DFT results

Ca$_{2}$Mn$_{2}$Ge$_{2}$C (C2/m); DFT (PBEsol); lowest optical phonon at the zone centre (negative if imaginary): 123.0 cm⁻¹
chalcopyrite copper aluminium ditelluride; HSE06 hybrid DFT; lowest optical phonon at the zone centre (negative if imaginary): 58.55 cm⁻¹
In$_{3}$AlNP$_{3}$ (Cm), +3.6% shear, axes [001] and [010]; GFN1-xTB (tight binding); lowest optical phonon at the zone centre (negative if imaginary): 42.17 cm⁻¹
Lu$_{3}$NbO$_{7}$ (Cmcm), at the lattice parameters of La$_{3}$NbO$_{7}$; r2SCAN meta-GGA; lowest optical phonon at the zone centre (negative if imaginary): -127.9 cm⁻¹; mean electronic relative permittivity: 4.545; long-wavelength refractive index (mean over directions): 2.132
TaFeIrZn (F$\bar{4}$3m); r2SCAN meta-GGA; lowest optical phonon at the zone centre (negative if imaginary): 174.5 cm⁻¹
HgCdSTe (P3m1); PET-OMAD-S (machine-learned potential); lowest optical phonon at the zone centre (negative if imaginary): 17.09 cm⁻¹
SrAuIn$_{2}$Ge (I4mm), uniaxially strained by +1% along [110]; PET-OMat-S (machine-learned potential); lowest optical phonon at the zone centre (negative if imaginary): 48.37 cm⁻¹
Cd5S3Te2 (I-4m2), -2.25% uniaxial strain along [001], other dimensions held; DFT (PBEsol); lowest optical phonon at the zone centre (negative if imaginary): 24.34 cm⁻¹
AuTlBr4 (C2/m), -2.25% biaxial strain in the (010) plane, other dimensions held; rVV10; lowest optical phonon at the zone centre (negative if imaginary): 38.11 cm⁻¹
AlBAs$_{2}$ (R3m), 20 GPa; DFT (PBEsol); lowest optical phonon at the zone centre (negative if imaginary): -32.56 cm⁻¹
FeRh2In (P4/mmm), -3% uniaxial strain along [100]; DFT (PBEsol); lowest optical phonon at the zone centre (negative if imaginary): 133.9 cm⁻¹
Al$_{4}$NSb$_{3}$ (I$\bar{4}$2m), uniaxially strained by +3% along [110]; r2SCAN meta-GGA; lowest optical phonon at the zone centre (negative if imaginary): 91.17 cm⁻¹
TiPdAl (P6$_{3}$/mmc), +2% equibiaxial strain in (0001); DFT (PBEsol); lowest optical phonon at the zone centre (negative if imaginary): -35.52 cm⁻¹
RuCuZn$_{2}$ (P4/mmm); vdW-DF3-opt1; lowest optical phonon at the zone centre (negative if imaginary): 118.5 cm⁻¹
Sr$_{3}$PbO$_{4}$ (Amm2); SevenNet-0 (machine-learned potential); lowest optical phonon at the zone centre (negative if imaginary): -166.6 cm⁻¹
Sc$_{2}$InAlN$_{4}$ (Cmmm); PET-OMat-S (machine-learned potential); lowest optical phonon at the zone centre (negative if imaginary): 125.3 cm⁻¹